DFT results

formula	method	longitudinal zero-field splitting [MHz]	E [MHz]	¹³C isotropic hyperfine constant a at the C1 site [MHz]
NV⁻ in 3C-SiC with cap Sn+Sn and side C at (+2, −1.3, −2)% strain	PBE (216 sites)	654.4	275	48.6